Simulation summary

r2SCAN+rVV10 run on melt-quenched amorphous Sn0.69In0.22Si0.09O1.89 (remark: a learned potential made the glass) finished: density = 6.288 g/cm3, elastic modulus (E) = 116 GPa, average cation coordination number = 5.63, average bond length = 2.058 Å, energy of formation = -1.86 eV atom⁻¹
r2SCAN+rVV10 run on melt-quenched amorphous Si0.71P0.23Al0.06O2.08 (remark: a learned potential made the glass) finished: density = 2.299 g/cm3, elastic modulus (E) = 58.2 GPa, average cation coordination number = 4.02, average bond length = 1.612 Å, energy of formation = -2.79 eV atom⁻¹
DFT-r2SCAN run on amorphous Co80Zr20 (remark: a learned potential made the glass) finished: density = 8.307 g/cm3, CN_avg = 12.5, average bond length = 2.655 Å, energy of formation = -0.0304 eV atom⁻¹
r2SCAN+rVV10 run on amorphous Si94B6 oxide (remark: a learned potential made the glass) finished: density = 2.211 g/cm3, elastic modulus (E) = 64.1 GPa, average cation coordination number = 3.94, average bond length = 1.609 Å, energy of formation = -2.94 eV atom⁻¹
r2SCAN+rVV10 run on melt-quenched amorphous Hf0.53Al0.25Zr0.22O1.88 (remark: a learned potential made the glass) finished: density = 7.302 g/cm3, elastic modulus (E) = 149 GPa, average cation coordination number = 6.05, average bond length = 2.057 Å, energy of formation = -3.59 eV atom⁻¹
r2SCAN+rVV10 run on melt-quenched amorphous Pb0.46W0.4Te0.14O1.94 (remark: a learned potential made the glass) finished: density = 7.135 g/cm3, elastic modulus (E) = 32.7 GPa, average cation coordination number = 5.46, average bond length = 2.233 Å, energy of formation = -1.86 eV atom⁻¹
r2SCAN+rVV10 run on amorphous Sb29S71 (remark: a learned potential made the glass) finished: density = 3.580 g/cm3, elastic modulus (E) = 19.7 GPa, average bond length = 2.412 Å, energy of formation = -0.102 eV atom⁻¹
r2SCAN+rVV10 run on amorphous Ge17Te64Se19 (remark: a learned potential made the glass) finished: density = 5.234 g/cm3, elastic modulus (E) = 19.5 GPa, CN_avg = 2.42, average bond length = 2.640 Å, energy of formation = 0.0185 eV atom⁻¹
r2SCAN+rVV10 run on amorphous Sb13Te82Se5 (remark: a learned potential made the glass) finished: density = 5.751 g/cm3, elastic modulus (E) = 20.3 GPa, CN_avg = 2.40, average bond length = 2.851 Å, energy of formation = 0.0755 eV atom⁻¹
r2SCAN+rVV10 run on melt-quenched amorphous In0.5Sn0.28Al0.16Zn0.06O1.61 (remark: a learned potential made the glass) finished: density = 6.208 g/cm3, elastic modulus (E) = 111 GPa, average cation coordination number = 5.47, average bond length = 2.075 Å, energy of formation = -1.97 eV atom⁻¹
r2SCAN+rVV10 run on amorphous Si84Al16 oxynitride with 51% N (remark: a learned potential made the glass) finished: density = 2.824 g/cm3, elastic modulus (E) = 176 GPa, average cation coordination number = 4.07, average bond length = 1.718 Å, energy of formation = -1.94 eV atom⁻¹
r2SCAN+rVV10 run on amorphous Ga79Ge21 oxide (remark: a learned potential made the glass) finished: density = 4.997 g/cm3, elastic modulus (E) = 96.4 GPa, average cation coordination number = 4.61, average bond length = 1.872 Å, energy of formation = -1.92 eV atom⁻¹
r2SCAN+rVV10 run on melt-quenched amorphous Zr0.65Ga0.19Ta0.16O1.98 (remark: a learned potential made the glass) finished: density = 6.081 g/cm3, elastic modulus (E) = 128 GPa, average cation coordination number = 6.21, average bond length = 2.081 Å, energy of formation = -3.27 eV atom⁻¹
r2SCAN+rVV10 run on melt-quenched amorphous Al0.68La0.32O1.5 (remark: a learned potential made the glass) finished: density = 4.370 g/cm3, elastic modulus (E) = 94.6 GPa, average cation coordination number = 5.14, average bond length = 2.103 Å, energy of formation = -3.39 eV atom⁻¹
r2SCAN+rVV10 run on amorphous Ge49S36Se15 (remark: a learned potential made the glass) finished: density = 3.984 g/cm3, elastic modulus (E) = 32.1 GPa, CN_avg = 2.97, average bond length = 2.402 Å, energy of formation = -0.159 eV atom⁻¹
r2SCAN+rVV10 run on amorphous Sb18Ga7Se59Te16 (remark: a learned potential made the glass) finished: density = 5.073 g/cm3, elastic modulus (E) = 20.1 GPa, average bond length = 2.577 Å, energy of formation = -0.147 eV atom⁻¹
DFT-r2SCAN run on amorphous Co56Fe23B21 (remark: a learned potential made the glass) finished: density = 8.017 g/cm3, CN_avg = 12.1, average bond length = 2.416 Å, energy of formation = 0.0143 eV atom⁻¹
r2SCAN+rVV10 run on melt-quenched amorphous Ge0.07Sb0.27Te0.66 (remark: a learned potential made the glass) finished: density = 5.782 g/cm3, elastic modulus (E) = 19.8 GPa, CN_avg = 2.66, average bond length = 2.864 Å, energy of formation = 0.0245 eV atom⁻¹
r2SCAN+rVV10 run on melt-quenched amorphous silicon aluminum oxynitride (Al/(Si+Al) = 0.37, N/(N+O) = 0.44) (remark: a learned potential made the glass) finished: density = 2.859 g/cm3, elastic modulus (E) = 147 GPa, average cation coordination number = 4.07, average bond length = 1.745 Å, energy of formation = -2.11 eV atom⁻¹
DFT-r2SCAN run on amorphous Fe58B31Si11 (remark: a learned potential made the glass) finished: density = 6.666 g/cm3, CN_avg = 11.6, average bond length = 2.386 Å, energy of formation = -0.0401 eV atom⁻¹
r2SCAN+rVV10 run on amorphous In36Zn35Sn29 oxide (remark: a learned potential made the glass) finished: density = 6.514 g/cm3, elastic modulus (E) = 114 GPa, average cation coordination number = 5.31, average bond length = 2.085 Å, energy of formation = -1.72 eV atom⁻¹
DFT-r2SCAN run on a-Fe0.82P0.18 (remark: a learned potential made the glass) finished: density = 7.166 g/cm3, CN_avg = 12.3, average bond length = 2.567 Å, energy of formation = -0.0821 eV atom⁻¹
r2SCAN+rVV10 run on melt-quenched amorphous In0.89W0.11Ox (remark: a learned potential made the glass) finished: density = 6.985 g/cm3, elastic modulus (E) = 98.6 GPa, average cation coordination number = 5.61, average bond length = 2.127 Å, energy of formation = -1.86 eV atom⁻¹
r2SCAN+rVV10 run on glassy Ge–Se–S (14 at.% Ge, 72 at.% Se and 14 at.% S) (remark: a learned potential made the glass) finished: density = 3.900 g/cm3, elastic modulus (E) = 12.0 GPa, CN_avg = 2.28, average bond length = 2.336 Å, energy of formation = -0.0392 eV atom⁻¹